DFT results

SevenNet-0+D3(BJ) (machine-learned potential) gives TaNbO5 (P1) an energy of mixing from Ta2O5 and Nb2O5 in the Cm structure of 1.943 meV/atom.